r2SCAN+U run on Mg4Ni2GeO8 (I4/mmm) finished: D_calc = 4.71 g/cm³, ΔE vs. competing phases = 10 meV atom⁻¹
r2SCAN meta-GGA run on KMn2N2 (I4/mmm) finished: D_calc = 3.88 g/cm³, ΔE vs. competing phases = 32 meV atom⁻¹, cohesive energy per atom = 3.81 eV per atom, total density of states (TDOS) at EF = 0.82 per eV per atom
DFT (PBEsol) run on Zr2Fe3Ni9P7 (P-6) finished: mean atomic volume = 11.5 A^3/atom
r2SCAN meta-GGA run on Fr2Ba2SbAs (Pmma) finished: D_calc = 5.03 g/cm³, ΔE vs. competing phases = 24 meV atom⁻¹
r2SCAN meta-GGA run on manganese arsenide (P4/nmm) finished: D_calc = 4.95 g/cm³, cohesive energy per atom = 3.23 eV per atom, total density of states (TDOS) at EF = 0.193 per eV per atom; vs observed: MnAs (hexagonal, P63/mmc): density = 6.2 g/cm³ (X-ray diffraction)
r2SCAN meta-GGA run on Tl3Zn2F7 (Cmmm) finished: mean atomic volume = 15.7 A^3/atom
an optimally tuned hybrid (PBE-based) run on chalcopyrite magnesium silicon phosphide (I-42d) finished: calculated energy difference ΔEg between the smallest direct and fundamental band gaps using the optimally tuned (OT) hybrid = 0.00 eV, SR exact-exchange weight from optimal tuning = 25.3 %, second central moment of the Wannier function used in the tuning procedure = 2.87 Å²
r2SCAN meta-GGA run on rhombohedral double perovskite Ba2BiTaO6 finished: D_calc = 8.01 g/cm³, ΔE vs. competing phases = 10 meV atom⁻¹, cohesive energy per atom = 5.91 eV per atom
the learned potential PET-MAD, at its own relaxed structure and not DFT's run on TiTa2Mo3Os2 (P-4m2) finished: equilibrium volume predicted by a machine-learned interatomic potential = 15.73 A^3/atom, formation energy ΔEf predicted by a machine-learned interatomic potential (MLIP) for its own relaxed structure = -0.334 eV per atom, energy above hull after MLIP-only relaxation = 70 meV atom⁻¹
r2SCAN meta-GGA run on BaAgSb2 (P4/nmm) finished: D_calc = 6.49 g/cm³, ΔE vs. competing phases = 92 meV atom⁻¹, cohesive energy per atom = 3.10 eV per atom, total density of states (TDOS) at EF = 0.76 per eV per atom
r2SCAN meta-GGA run on NaHP2O6 (C2) finished: net spin moment = 0.00 Bohr magnetons per atom
r2SCAN+D4 run on phosphorus oxybromide (Pnma) finished: lattice energy (E_latt) = 59.5 kJ mol⁻¹, lattice energy without dispersion correction = 28.2 kJ mol⁻¹
r2SCAN meta-GGA run on Zr8Rh3Ag (P4/mmm) finished: mean atomic volume = 19.8 A^3/atom
r2SCAN+rVV10 run on GdRu2Si2 (I4/mmm) finished: B0 = 161 GPa
HSE06 hybrid DFT run on K2SnBi (Pbcm) finished: calculated E_gap = 0.00 eV
r2SCAN meta-GGA run on Ba2PdO2Cl2 (I4/mmm) finished: D_calc = 5.53 g/cm³, ΔE vs. competing phases = 37 meV atom⁻¹, cohesive energy per atom = 4.62 eV per atom
PBEsol against the same mixture run on Cd(OH)Cl·4H2O (P1), compare: mixture finished: PBEsol energy relative to the mixture of competing phases = 32 meV atom⁻¹
r2SCAN meta-GGA run on V4Os3Si (Im-3m) finished: net spin moment = 0.61 Bohr magnetons per atom
r2SCAN+rVV10 run on Si4BiAs5 (P-3m1) finished: mean atomic volume = 24.6 A^3/atom
r2SCAN meta-GGA run on cubic perovskite SrFeO3 (Pm-3m) finished: E_form = -2.28 eV per atom
r2SCAN meta-GGA run on Ba2La2Cu4O9 (Amm2) finished: largest atomic magnetic moment = 0.51 μ_B, net magnetization = 0.00 T, Fermi-level spin polarization magnitude = 0.0 %
r2SCAN meta-GGA run on RhPdIn2 (Fm-3m) finished: mean atomic volume = 16.9 A^3/atom
r2SCAN meta-GGA run on GdInF6 (R-3) finished: largest atomic magnetic moment = 6.84 μ_B, net magnetization = 0.54 T, energy gain of the FM state over the most stable alternative spin configuration = 0.0 meV per magnetic atom
optB86b-vdW run on SiHF3 (R3m) finished: net spin moment = 0.00 Bohr magnetons per atom